Relaxed structures from a DFT study of interstitial Zn at the perfect screw dislocation in Si (Fd-3m)

They can include metastable forms and reference structures, such as a clean host or a free molecule. Learned potentials proposed many of the starting structures, and made any amorphous part.

The defect in the dipole's cell (Si576Zn, charge +2), relaxed in r2SCAN:
577
Lattice="20.3435 -18.8596 1.9249 19.8426 18.8596 -1.9245 0 0 15.3992" pbc="T T T"
Si 28.89 9.818 -0.955
Si 13.285 8.964 -0.695
Si 26.655 9.081 -0.733
Si 13.277 6.607 -0.629
Si 15.504 9.768 -0.553
Si 24.412 13.01 -0.574
Si 17.762 5.875 -0.462
Si 24.436 5.931 -0.53
Si 19.98 6.683 -0.45
Si 19.974 9.039 -0.493
Si 22.194 9.845 -0.535
Si 15.509 12.125 -0.521
Si 22.19 12.203 -0.484
Si 17.726 12.929 -0.445
Si 17.789 3.521 -0.321
Si 17.708 15.283 -0.313
Si 19.916 16.104 -0.291
Si 13.568 -0.453 0.047
Si 15.732 0.364 -0.03
Si 39.064 0.389 0.014
Si 19.851 18.455 -0.041
Si 5.596 0.441 0.08
Si 28.742 0.558 0.209
Si 24.631 -3.512 0.389
Si 13.503 -2.812 0.359
Si 5.486 2.785 0.358
Si 34.53 3.473 0.397
Si 26.853 -2.705 0.521
Si 32.305 2.661 0.538
Si 11.318 -3.7 0.643
Si 7.717 3.508 0.607
Si 11.306 -6.02 0.719
Si 7.709 5.882 0.701
Si 29.134 -6.681 0.826
Si 30.015 6.675 0.849
Si 30.022 9.035 0.923
Si 9.055 -6.683 1.044
Si 9.924 6.649 1.048
Si 9.924 9.013 0.966
Si 31.351 -5.934 1.175
Si 31.365 -3.548 1.243
Si 27.739 3.698 1.241
Si 27.761 6.017 1.169
Si 12.159 9.754 1.186
Si 25.544 9.853 1.24
Si 12.202 2.677 1.347
Si 14.408 5.844 1.342
Si 25.545 12.217 1.301
Si 6.763 -2.664 1.378
Si 16.631 6.643 1.437
Si 23.32 6.711 1.405
Si 16.627 8.999 1.387
Si 23.317 9.067 1.373
Si 18.847 9.804 1.431
Si 14.384 12.906 1.39
Si 4.545 -3.487 1.5
Si 33.598 -2.815 1.53
Zn 30.639 -0.759 1.545
Si 25.56 2.8 1.53
Si 14.422 3.485 1.49
Si 21.102 5.905 1.482
Si 18.841 12.16 1.475
Si 21.058 12.967 1.465
Si 10.283 -0.549 1.602
Si 18.912 2.736 1.637
Si 21.123 3.549 1.615
Si 21.031 15.32 1.605
Si 33.498 -0.467 1.848
Si 25.486 0.442 1.847
Si 23.324 -0.383 1.92
Si 2.198 0.417 1.908
Si 12.403 0.353 1.882
Si 18.984 0.386 1.903
Si 35.723 0.376 1.919
Si 16.779 -0.432 1.953
Si 6.675 -0.339 2.027
Si 19.159 -16.12 2.183
Si 21.371 -15.305 2.202
Si 21.274 -3.542 2.206
Si 16.83 -2.784 2.184
Si 21.348 -12.95 2.332
Si 19.085 -6.701 2.337
Si 21.304 -5.896 2.347
Si 14.618 -3.588 2.289
Si 23.484 -2.725 2.252
Si 35.661 2.715 2.276
Si 4.362 3.575 2.284
Si 16.883 -12.22 2.375
Si 23.567 -12.148 2.407
Si 16.874 -9.861 2.424
Si 23.564 -9.79 2.438
Si 19.096 -9.058 2.38
Si 14.631 -5.943 2.42
Si 14.657 -13.022 2.468
Si 25.785 -6.628 2.509
Si 10.154 -2.773 2.511
Si 12.414 -9.088 2.624
Si 25.785 -8.985 2.574
Si 12.416 -6.739 2.63
Si 28.025 -3.498 2.556
Si 31.159 3.495 2.573
Si 28.025 -5.868 2.693
Si 8.812 2.867 2.654
Si 31.153 5.862 2.702
Si 8.709 0.561 2.931
Si 28.761 0.594 2.896
Si 28.892 9.831 2.902
Si 7.934 -5.865 3.036
Si 11.058 5.847 3.04
Si 32.513 -6.752 3.1
Si 28.909 2.904 3.075
Si 26.662 9.079 3.144
Si 7.946 -3.497 3.155
Si 30.225 -2.745 3.216
Si 11.06 3.481 3.181
Si 13.282 6.632 3.226
Si 26.658 6.721 3.157
Si 13.277 8.994 3.16
Si 24.436 5.936 3.328
Si 15.504 9.776 3.295
Si 22.191 9.839 3.313
Si 15.501 12.132 3.328
Si 24.409 13 3.265
Si 17.755 5.868 3.385
Si 19.974 6.677 3.396
Si 19.971 9.033 3.354
Si 22.188 12.196 3.363
Si 17.719 12.938 3.406
Si 34.727 -3.598 3.452
Si 3.396 -2.718 3.482
Si 15.562 2.698 3.472
Si 17.777 3.512 3.524
Si 24.449 3.582 3.455
Si 17.7 15.294 3.543
Si 36.935 -2.788 3.552
Si 22.24 2.769 3.562
Si 19.909 16.108 3.564
Si 26.734 -0.365 3.722
Si 3.241 -0.378 3.822
Si 36.876 -0.437 3.8
Si 15.603 0.356 3.828
Si 22.282 0.419 3.833
Si 39.083 0.388 3.837
Si 19.832 18.457 3.833
Si 13.378 -0.459 3.929
Si 20.095 -0.404 3.857
Si 5.406 0.436 3.899
Si 32.498 0.367 3.897
Si 22.495 -16.093 4.101
Si 18.039 -15.34 4.142
Si 17.949 -3.57 4.124
Si 20.16 -2.755 4.102
Si 24.629 -3.496 4.236
Si 13.489 -2.803 4.208
Si 30.357 -0.516 4.24
Si 5.472 2.795 4.209
Si 18.008 -12.984 4.279
Si 24.687 -12.931 4.333
Si 20.229 -12.179 4.267
Si 20.219 -9.823 4.307
Si 22.442 -9.02 4.349
Si 15.754 -6.726 4.332
Si 22.433 -6.661 4.296
Si 17.972 -5.924 4.256
Si 34.523 3.493 4.262
Si 13.542 -12.237 4.439
Si 15.758 -9.083 4.365
Si 24.657 -5.856 4.392
Si 26.855 -2.684 4.36
Si 32.298 2.695 4.41
Si 26.91 -12.15 4.504
Si 13.539 -9.884 4.503
Si 26.91 -9.794 4.515
Si 11.258 -3.525 4.458
Si 7.657 3.685 4.493
Si 11.266 -5.9 4.555
Si 7.669 6.004 4.566
Si 29.145 -6.682 4.685
Si 30.018 6.657 4.694
Si 29.139 -9.043 4.76
Si 9.928 9.025 4.816
Si 30.019 9.021 4.767
Si 9.05 -6.665 4.903
Si 9.921 6.666 4.891
Si 31.396 -6.006 4.999
Si 27.802 5.893 5.032
Si 31.445 -3.679 5.084
Si 27.804 3.514 5.135
Si 12.155 9.78 5.056
Si 25.53 9.875 5.088
Si 6.772 -2.696 5.198
Si 12.212 2.648 5.225
Si 14.407 5.831 5.19
Si 16.627 8.997 5.235
Si 23.312 9.069 5.224
Si 25.531 12.228 5.154
Si 14.385 12.908 5.25
Si 4.551 -3.503 5.338
Si 14.431 3.469 5.344
Si 21.094 5.908 5.331
Si 16.63 6.639 5.287
Si 23.312 6.712 5.257
Si 18.848 9.804 5.279
Si 18.845 12.161 5.32
Si 21.064 12.971 5.312
Si 33.624 -2.805 5.385
Si 25.575 2.787 5.377
Si 8.688 0.531 5.452
Si 18.904 2.737 5.482
Si 21.114 3.554 5.462
Si 21.042 15.328 5.451
Si 33.674 -0.456 5.72
Si 6.569 -0.372 5.733
Si 18.964 0.385 5.729
Si 25.672 0.444 5.673
Si 16.775 -0.434 5.757
Si 23.451 -0.377 5.759
Si 2.196 0.415 5.806
Si 35.835 0.369 5.781
Si 12.299 0.323 5.876
Si 19.168 -16.123 6.029
Si 21.38 -15.313 6.048
Si 16.823 -2.784 6.025
Si 14.613 -3.594 6.133
Si 21.286 -3.533 6.059
Si 23.503 -2.718 6.111
Si 35.68 2.708 6.116
Si 4.358 3.573 6.14
Si 21.354 -12.958 6.181
Si 16.885 -12.21 6.228
Si 19.099 -9.051 6.233
Si 19.09 -6.695 6.19
Si 21.31 -5.888 6.199
Si 14.662 -13.009 6.33
Si 23.573 -12.156 6.256
Si 16.877 -9.853 6.277
Si 23.564 -9.8 6.287
Si 14.631 -5.948 6.26
Si 12.407 -9.087 6.447
Si 25.791 -9.019 6.418
Si 12.407 -6.73 6.432
Si 25.782 -6.657 6.354
Si 28.006 -3.51 6.403
Si 8.82 2.754 6.36
Si 28.008 -5.876 6.541
Si 10.163 -2.883 6.504
Si 31.122 3.49 6.45
Si 31.136 5.859 6.561
Si 28.89 9.817 6.746
Si 10.265 -0.577 6.78
Si 30.371 -0.581 6.764
Si 7.918 -5.861 6.895
Si 30.252 -2.893 6.923
Si 11.04 5.845 6.881
Si 32.505 -6.722 6.99
Si 7.915 -3.496 7.033
Si 11.027 3.477 7.002
Si 26.65 6.728 6.959
Si 13.282 8.968 7.001
Si 26.656 9.077 6.965
Si 28.914 2.766 7.077
Si 13.276 6.611 7.068
Si 15.503 9.767 7.145
Si 24.412 13.01 7.125
Si 17.762 5.876 7.237
Si 24.437 5.928 7.168
Si 19.98 6.683 7.25
Si 19.973 9.04 7.206
Si 22.194 9.845 7.165
Si 15.507 12.124 7.177
Si 22.189 12.204 7.216
Si 34.723 -3.6 7.31
Si 3.415 -2.72 7.325
Si 15.579 2.707 7.331
Si 24.446 3.572 7.3
Si 17.724 12.931 7.255
Si 36.929 -2.783 7.415
Si 22.235 2.767 7.401
Si 17.789 3.522 7.378
Si 17.707 15.285 7.389
Si 19.916 16.105 7.41
Si 32.41 0.334 7.597
Si 22.28 0.415 7.637
Si 13.568 -0.452 7.747
Si 3.367 -0.377 7.682
Si 20.076 -0.404 7.683
Si 26.654 -0.376 7.708
Si 36.881 -0.435 7.69
Si 15.732 0.365 7.671
Si 39.067 0.388 7.713
Si 19.846 18.455 7.663
Si 5.593 0.44 7.78
Si 20.153 -2.754 7.947
Si 22.49 -16.091 7.963
Si 18.046 -15.335 7.988
Si 17.941 -3.565 7.97
Si 28.757 0.554 7.997
Si 18.016 -12.982 8.126
Si 20.234 -12.178 8.113
Si 22.434 -6.665 8.146
Si 17.965 -5.921 8.105
Si 24.639 -3.509 8.091
Si 13.503 -2.811 8.058
Si 5.485 2.785 8.058
Si 34.53 3.478 8.097
Si 24.689 -12.931 8.193
Si 20.223 -9.823 8.155
Si 15.752 -9.08 8.216
Si 22.443 -9.021 8.196
Si 15.745 -6.723 8.183
Si 24.656 -5.867 8.238
Si 26.858 -2.699 8.232
Si 32.311 2.659 8.224
Si 13.526 -12.225 8.293
Si 11.318 -3.701 8.343
Si 7.716 3.507 8.306
Si 26.904 -12.132 8.402
Si 13.524 -9.861 8.351
Si 26.905 -9.782 8.393
Si 11.306 -6.02 8.418
Si 7.708 5.881 8.4
Si 29.142 -6.679 8.532
Si 29.141 -9.042 8.612
Si 30.014 6.676 8.55
Si 30.022 9.034 8.623
Si 9.055 -6.683 8.744
Si 9.923 6.648 8.746
Si 9.923 9.012 8.665
Si 31.36 -5.92 8.874
Si 27.746 3.695 8.944
Si 27.762 6.012 8.871
Si 12.159 9.753 8.886
Si 25.545 9.85 8.939
Si 31.368 -3.553 8.96
Si 12.202 2.678 9.046
Si 14.406 5.848 9.041
Si 25.545 12.215 9
Si 6.763 -2.664 9.078
Si 16.63 6.643 9.137
Si 23.322 6.708 9.105
Si 16.626 8.999 9.086
Si 23.318 9.066 9.072
Si 18.846 9.804 9.131
Si 14.382 12.901 9.089
Si 4.545 -3.486 9.2
Si 33.59 -2.809 9.23
Si 25.564 2.796 9.229
Si 14.421 3.488 9.19
Si 21.103 5.904 9.181
Si 18.84 12.16 9.174
Si 21.057 12.967 9.165
Si 10.283 -0.549 9.301
Si 18.914 2.736 9.337
Si 21.125 3.548 9.315
Si 21.03 15.321 9.306
Si 33.502 -0.466 9.528
Si 25.489 0.437 9.542
Si 23.328 -0.383 9.617
Si 2.194 0.416 9.611
Si 12.403 0.354 9.581
Si 18.986 0.386 9.604
Si 35.716 0.364 9.619
Si 16.78 -0.431 9.653
Si 6.674 -0.339 9.727
Si 19.16 -16.12 9.883
Si 21.371 -15.305 9.902
Si 21.274 -3.542 9.905
Si 16.831 -2.784 9.884
Si 21.348 -12.95 10.032
Si 19.086 -6.7 10.036
Si 21.305 -5.896 10.046
Si 14.619 -3.588 9.989
Si 23.483 -2.725 9.95
Si 35.661 2.707 9.969
Si 4.36 3.573 9.984
Si 16.884 -12.217 10.074
Si 23.566 -12.149 10.106
Si 16.875 -9.859 10.124
Si 23.563 -9.792 10.138
Si 19.097 -9.057 10.08
Si 14.632 -5.943 10.119
Si 14.661 -13.02 10.167
Si 25.785 -6.633 10.208
Si 10.154 -2.773 10.21
Si 12.415 -9.087 10.324
Si 25.783 -8.988 10.274
Si 12.417 -6.739 10.33
Si 28.031 -3.505 10.27
Si 31.154 3.489 10.262
Si 28.021 -5.871 10.393
Si 8.812 2.867 10.353
Si 31.155 5.853 10.399
Si 28.774 0.579 10.494
Si 8.709 0.562 10.63
Si 28.893 9.83 10.602
Si 7.935 -5.866 10.736
Si 11.057 5.847 10.739
Si 32.512 -6.758 10.799
Si 28.906 2.878 10.783
Si 26.663 9.079 10.845
Si 7.946 -3.497 10.854
Si 30.243 -2.791 10.891
Si 11.059 3.481 10.881
Si 13.28 6.633 10.929
Si 26.659 6.722 10.855
Si 13.277 8.997 10.861
Si 24.438 5.935 11.028
Si 15.504 9.774 10.996
Si 22.192 9.837 11.012
Si 15.502 12.13 11.026
Si 24.409 12.999 10.964
Si 34.724 -3.605 11.141
Si 17.755 5.869 11.085
Si 19.975 6.676 11.095
Si 19.971 9.032 11.053
Si 22.188 12.195 11.062
Si 17.719 12.937 11.107
Si 3.396 -2.718 11.183
Si 15.562 2.699 11.171
Si 17.777 3.512 11.224
Si 24.454 3.58 11.153
Si 17.698 15.293 11.242
Si 36.93 -2.789 11.253
Si 22.244 2.769 11.262
Si 19.907 16.107 11.265
Si 26.76 -0.342 11.413
Si 3.241 -0.378 11.523
Si 36.868 -0.438 11.498
Si 15.603 0.356 11.528
Si 22.288 0.42 11.531
Si 39.077 0.385 11.545
Si 19.833 18.457 11.535
Si 13.379 -0.459 11.628
Si 20.099 -0.403 11.558
Si 5.406 0.436 11.599
Si 32.504 0.361 11.567
Si 30.385 -0.56 11.728
Si 22.493 -16.094 11.802
Si 18.035 -15.342 11.842
Si 17.949 -3.569 11.824
Si 20.16 -2.754 11.801
Si 24.629 -3.491 11.935
Si 13.489 -2.803 11.907
Si 5.472 2.794 11.909
Si 18.009 -12.986 11.978
Si 24.686 -12.933 12.034
Si 20.229 -12.18 11.967
Si 20.22 -9.822 12.007
Si 22.442 -9.019 12.048
Si 15.755 -6.725 12.032
Si 22.434 -6.66 11.995
Si 17.973 -5.924 11.955
Si 26.848 -2.668 12.046
Si 34.524 3.492 11.954
Si 13.541 -12.237 12.137
Si 15.759 -9.082 12.065
Si 24.657 -5.853 12.089
Si 32.303 2.685 12.093
Si 26.909 -12.153 12.204
Si 13.54 -9.885 12.202
Si 26.907 -9.799 12.214
Si 11.258 -3.525 12.157
Si 7.657 3.684 12.193
Si 11.266 -5.9 12.254
Si 7.668 6.003 12.266
Si 29.141 -6.693 12.382
Si 30.021 6.655 12.39
Si 29.136 -9.05 12.459
Si 9.927 9.021 12.515
Si 30.022 9.02 12.467
Si 9.051 -6.665 12.603
Si 9.92 6.663 12.592
Si 31.393 -6.032 12.704
Si 27.804 5.898 12.735
Si 31.417 -3.713 12.763
Si 27.806 3.523 12.819
Si 12.154 9.772 12.765
Si 25.53 9.876 12.787
Si 6.773 -2.696 12.898
Si 12.212 2.648 12.925
Si 14.408 5.831 12.89
Si 16.628 8.998 12.935
Si 23.312 9.068 12.923
Si 25.531 12.229 12.854
Si 4.552 -3.503 13.037
Si 14.431 3.468 13.044
Si 21.095 5.908 13.03
Si 16.63 6.638 12.988
Si 23.312 6.711 12.956
Si 18.85 9.802 12.978
Si 18.846 12.159 13.019
Si 14.386 12.902 12.95
Si 21.065 12.97 13.011
Si 33.599 -2.841 13.07
Si 25.578 2.792 13.083
Si 21.042 15.327 13.15
Si 8.689 0.531 13.151
Si 18.905 2.736 13.182
Si 21.115 3.553 13.161
Si 33.652 -0.493 13.399
Si 6.57 -0.373 13.432
Si 18.966 0.385 13.429
Si 25.684 0.449 13.355
Si 16.776 -0.434 13.456
Si 23.457 -0.374 13.462
Si 2.196 0.415 13.508
Si 35.812 0.358 13.486
Si 12.299 0.323 13.575
Si 19.164 -16.125 13.729
Si 21.376 -15.315 13.749
Si 16.823 -2.785 13.724
Si 14.613 -3.593 13.833
Si 21.284 -3.531 13.759
Si 23.5 -2.716 13.807
Si 35.671 2.701 13.813
Si 4.358 3.573 13.84
Si 21.353 -12.959 13.881
Si 16.885 -12.21 13.927
Si 19.1 -9.05 13.932
Si 19.091 -6.694 13.89
Si 21.311 -5.888 13.898
Si 14.663 -13.011 14.026
Si 23.572 -12.157 13.956
Si 16.878 -9.853 13.976
Si 23.563 -9.8 13.987
Si 14.631 -5.948 13.96
Si 12.409 -9.087 14.145
Si 25.79 -9.019 14.117
Si 12.408 -6.729 14.132
Si 25.78 -6.657 14.051
Si 27.995 -3.507 14.086
Si 8.82 2.754 14.06
Si 31.14 3.487 14.137
Si 28.005 -5.875 14.233
Si 10.163 -2.883 14.203
Si 30.322 -0.57 14.256
Si 31.141 5.861 14.26
Si 10.265 -0.577 14.48
Si 7.918 -5.861 14.594
Si 30.245 -2.889 14.593
Si 11.041 5.844 14.582
Si 32.506 -6.729 14.688
Si 7.916 -3.496 14.733
Si 11.028 3.476 14.703
Si 26.649 6.733 14.657
Si 28.928 2.798 14.772
Si 34.718 -3.606 14.998
Si 3.416 -2.72 15.024
Si 15.579 2.705 15.03
Si 24.444 3.576 14.998
Si 36.924 -2.787 15.114
Si 22.233 2.769 15.102
Si 32.361 0.332 15.273
Si 22.283 0.416 15.334
Si 3.371 -0.377 15.38
Si 20.077 -0.404 15.384
Si 26.633 -0.387 15.416
Si 36.876 -0.438 15.388
Si 20.152 -2.753 15.647
Si 22.489 -16.092 15.662
Si 18.04 -15.34 15.687
Si 17.94 -3.565 15.671
Si 18.012 -12.985 15.825
Si 20.231 -12.18 15.813
Si 22.432 -6.666 15.845
Si 17.965 -5.921 15.804
Si 24.688 -12.931 15.893
Si 20.221 -9.825 15.855
Si 15.753 -9.08 15.915
Si 22.443 -9.022 15.896
Si 15.745 -6.723 15.883
Si 24.656 -5.868 15.936
Si 13.53 -12.225 15.99
Si 26.903 -12.133 16.102
Si 13.525 -9.86 16.05
Si 26.904 -9.782 16.092
Si 29.14 -9.045 16.312
